First-principles data

Compound; Case; Functional; Remark; ΔE_B(O 1s, initial state) with respect to the pristine-film O average [eV]; Defect-induced initial-state shift in the O 1s binding energy of the same atom [eV]
a-InGaZnO4 at a low density of 5.24 g/cm³; "O atom (bonded to 3 In; 3.97 Å from the defect) at interstitial H (charge -1; as a hydroxyl; nearest metals Zn at 2.4 Å, In at 2.6 Å, In at 3.0 Å, Ga at 3.2 Å and Ga at 3.2 Å)"; DFT-r2SCAN; "not checked against measurements; a learned potential made the glass; metals trap two of the electrons, and in HSE06 such forms are almost never as stable as charge +1; includes a lasting rearrangement of the glass; without the cell's charged background, about 0.2 eV higher per unit of positive charge; with the core hole its sign may differ"; -0.32; -0.32